tetragonal Mg3ZrAu4 (P4/mmm, #123) by r²SCAN → absolute value of the spin moment μ_S at the Zr site (SOC included) 0.46 μB